{"compound": "Ba3PbSe4", "space_group": "Pm-3m", "method": "DFT-PBEsol", "remark": "doubtful", "hole eff. mass (directional harmonic avg.) [m_e]": 0.225, "highest Γ-point phonon frequency of the simulation cell [cm-1]": 134.9}
{"compound": "3C-SiC", "space_group": "F-43m", "system": "+3.6% shear, axes [001] and [110]", "method": "DFT-PBEsol", "hole eff. mass (directional harmonic avg.) [m_e]": 0.514, "total energy per atom referenced to zero strain [meV atom⁻¹]": 10.21, "tangential stress [GPa]": 8.771, "experimental value": "unstrained SiC (3C, F-43m): hole mass = 0.45 m_e"}
{"compound": "rock-salt SrS", "space_group": "Fm-3m", "system": "+1.5% biaxial strain in the (001) plane, other dimensions held", "method": "DFT-PBE", "hole eff. mass (directional harmonic avg.) [m_e]": 0.533}
{"compound": "T2-MgAl2C2", "space_group": "P-3m1", "system": "at 2 GPa", "method": "PW91", "hole eff. mass (directional harmonic avg.) [m_e]": 0.618}
{"compound": "MgHgS2", "space_group": "P-4m2", "system": "(001) plane strained biaxially by -2%", "method": "DFT-PBEsol", "hole eff. mass (directional harmonic avg.) [m_e]": 0.336, "G_H [GPa]": 15.67, "Young's modulus (Voigt–Reuss–Hill average) [GPa]": 43.34, "C11 [GPa]": 89.75, "C12 [GPa]": 40.31}
{"compound": "SrMg2Sb2", "space_group": "P-3m1", "method": "DFT-r2SCAN", "hole eff. mass (directional harmonic avg.) [m_e]": 0.260}
{"compound": "niningerite (MgS)", "system": "under 5 GPa pressure", "method": "revTPSS", "hole eff. mass (directional harmonic avg.) [m_e]": 0.501}
{"compound": "C", "space_group": "Fd-3m", "system": "+1.6% strain along [001], no Poisson relaxation", "method": "DFT-PBEsol", "hole eff. mass (directional harmonic avg.) [m_e]": 0.338, "total energy per atom referenced to zero strain [meV atom⁻¹]": 4.618, "uniaxial stress σ (positive in tension) [GPa]": 16.75, "experimental value": "unstrained C (diamond, Fd-3m): hole mass = 0.75 m_e (Hall effective mass)"}
{"compound": "RbBiS2", "space_group": "R-3m", "method": "DFT-PBE", "remark": "doubtful", "hole eff. mass (directional harmonic avg.) [m_e]": 0.840}
{"compound": "wurtzite ZnO", "space_group": "P63mc", "method": "DFT-r2SCAN", "hole eff. mass (directional harmonic avg.) [m_e]": 0.562, "experimental value": "hole mass = 0.59 m_e (overall value)"}
{"compound": "CaMg2Sb2", "space_group": "P-3m1", "system": "at 2 GPa", "method": "DFT-PBEsol", "hole eff. mass (directional harmonic avg.) [m_e]": 0.208}
{"compound": "rock-salt LiCl", "space_group": "Fm-3m", "method": "r²SCAN+D3(BJ)", "hole eff. mass (directional harmonic avg.) [m_e]": 1.138}
{"compound": "CsRb3H4", "space_group": "Pm-3m", "method": "DFT-PBEsol", "hole eff. mass (directional harmonic avg.) [m_e]": 0.715, "G_H [GPa]": 8.55, "Young's modulus (Voigt–Reuss–Hill average) [GPa]": 20.68, "highest Γ-point phonon frequency of the simulation cell [cm-1]": 596.7, "enthalpy of mixing ΔH_mix from the Fm-3m end members CsH and RbH [meV atom⁻¹]": 9.328, "Poisson's ratio (Hill)": 0.209}
{"compound": "zinc-blende CdSe", "system": "-2.4% [001] uniaxial strain", "method": "DFT-PBEsol", "hole eff. mass (directional harmonic avg.) [m_e]": 0.112, "G_H [GPa]": 15.15, "Young's modulus (Voigt–Reuss–Hill average) [GPa]": 41.51, "total energy per atom referenced to zero strain [meV atom⁻¹]": 1.246, "uniaxial stress σ (positive in tension) [GPa]": -0.542, "experimental value": "CdSe (F-43m): Young's modulus = 53 GPa (film, on GaSb (211)B substrate, nanoindentation); unstrained CdSe (P63mc): hole mass = 0.6 m_e (density-of-states), shear modulus = 15.3 GPa"}
{"compound": "B2AsSb", "space_group": "R3m", "system": "+3% strain along [0001], no Poisson relaxation", "method": "DFT-PBEsol", "hole eff. mass (directional harmonic avg.) [m_e]": 0.228, "total energy per atom referenced to zero strain [meV atom⁻¹]": 11.93, "uniaxial stress σ (positive in tension) [GPa]": 7.968}
{"compound": "TiRuAl2", "space_group": "F-43m", "method": "DFT-PBE", "hole eff. mass (directional harmonic avg.) [m_e]": 0.605}